Computed values

r²SCAN gives grain-boundary Co in fcc Rh, S11 (113)[1-10] symmetric tilt boundary (substituting for Rh 1.3 Å from the boundary plane, one solute atom per 0.84 nm²) (remark: this method missed its lab check) a segregation energy from a substitutional site in bulk Rh (negative if bound) of -0.09 eV.